Simulation summary

PBE gives bcc In a density of states within about 0.2 eV of the Fermi level of 0.447 states/eV per atom and a mean Fermi velocity of 15.43 10⁵ m/s.
rev-vdW-DF2 predicts that a nanosheet of Hf2S2SeTe in Pm (N = 2 layers) has a density of states within about 0.2 eV of the Fermi level of 0.141 states/eV per atom.
PBEsol gives the CoReSi2 (001) surface in P21 (9.3 Å slab) a density of states within about 0.2 eV of the Fermi level of 0.760 states/eV per atom.
r2SCAN gives a (001) slab of Si2Ti (roughly 11 Å in thickness, outermost Ti sites occupied by Ta) a density of states within about 0.2 eV of the Fermi level of 0.662 states/eV per atom.
RPBE predicts that the tetragonal MoO2 (001) surface (6.3 Å slab) (remark: doubtful: the cells may differ in a second way, such as a distortion that only some of them made, so their differences needn't come from the stated change) has a density of states within about 0.2 eV of the Fermi level of 0.329 states/eV per atom and a largest spin moment on one atom of 0.001 μB.
PBEsol predicts that the (110) surface of Ru2ZnGe in P4/mmm (6.3 Å film) has a density of states within about 0.2 eV of the Fermi level of 1.220 states/eV per atom.
PBE gives the NiRu (110) surface in P4/mmm (16.5 Å slab) a density of states within about 0.2 eV of the Fermi level of 1.535 states/eV per atom.
PBEsol predicts that the SiTi2Zn (110) surface in Pmmm (8.9 Å slab) has a density of states within about 0.2 eV of the Fermi level of 1.017 states/eV per atom.
rVV10 gives the Ir3Pt (0001) surface in P63/mmc (9.0 Å slab) (remark: doubtful) a density of states within about 0.2 eV of the Fermi level of 1.650 states/eV per atom.
LDA predicts that a nanosheet of S2V in P-3m1 (layer count 1) has a density of states within about 0.2 eV of the Fermi level of 0.763 states/eV per atom.
PBEsol predicts that TaNbW2Mo2 in Amm2 has a density of states within about 0.2 eV of the Fermi level of 0.480 states/eV per atom.
vdW-DF gives the Co3Mn (110) surface in Pmmm (8.1 Å slab) a density of states within about 0.2 eV of the Fermi level of 1.382 states/eV per atom, a spin polarisation near the Fermi level of -27.35 % and a largest spin moment on one atom of 3.775 μB.
PBEsol gives rock-salt NZr a density of states within about 0.2 eV of the Fermi level of 0.326 states/eV per atom and a mean Fermi velocity of 10.37 10⁵ m/s.
r²SCAN+rVV10 predicts that the (001) surface of HfTi4N5 in Immm (15.1 Å film) has a density of states within about 0.2 eV of the Fermi level of 0.441 states/eV per atom.
PBE predicts that the D019 Co3W (0001) surface (8.2 Å slab) has a density of states within about 0.2 eV of the Fermi level of 0.939 states/eV per atom, a spin polarisation near the Fermi level of -51.30 % and a largest spin moment on one atom of 0.663 μB.
LDA gives the Fe2PdPt (110) surface in Pmmm (4.3 Å slab) a density of states within about 0.2 eV of the Fermi level of 1.032 states/eV per atom and a largest spin moment on one atom of 2.856 μB.